DFT results

When Sr2CaAl (P4mm) is calculated with HSE06, the theoretical energy band gap is 0.00 eV.
When CsKRb2Mg4P4 (I4mm, No. 107) (+2% biaxial strain in the (100) plane, other dimensions held) is calculated with r²SCAN (remark: without LO-TO splitting), the highest optical phonon frequency at Γ is 332 cm^-1.
When Ca2Ru4Ge2AsP (Amm2, No. 38) is calculated with HSEsol, the theoretical energy band gap is 0.00 eV.
We ran HSE06+D3(BJ) on Ba2AsPS6 (R3, No. 146) (on the lattice of Ca2AsPS6) and found that its theoretical minimum vertical band gap is 2.480 eV.
When Cs2HgBr (Cmcm, No. 63) is calculated with HISS, the theoretical energy band gap is 0.00 eV.
We ran HSE06 on WNbRuCu (P2/m, No. 10) and found that its lowest zone-center optical phonon frequency (negative if imaginary) is 71.20 cm^-1.
We ran r²SCAN on Cs2ZrBr5I (I4mm, No. 107) (-0.8% biaxial strain in the (100) plane) and found that its lowest zone-center optical phonon frequency (negative if imaginary) is 23.08 cm^-1, its mean high-frequency relative permittivity is 3.355 and its direction-averaged n(0) is 1.832.
When GaSCl (P21/m) (on the lattice of AlSCl) is calculated with HSE06+D3, the theoretical energy band gap is 4.07 eV.
When TlGaSSe (R3m, No. 160) is calculated with r2SCAN+D4, the mean atomic volume is 25.8 Å³ per atom.
We ran HSE06 on MgCu2SiSeTe3 (Cm) (+2.25% biaxial strain in the (001) plane) (remark: without LO-TO splitting) and found that its highest optical phonon frequency at Γ is 378 cm^-1.
We ran PET-OMat-S (machine-learned potential) on NbRh2Al3 (P4/mmm, No. 123) (-2% biaxial strain in the (001) plane) and found that its E_strained − E_unstrained is 9.103 meV atom⁻¹ and its average of the two in-plane principal stresses (tension taken as positive) is -5.021 GPa.
When TiNi2Al (P6_3/mmc, No. 194) is calculated with WC, the mean atomic volume is 13.0 Å³ per atom.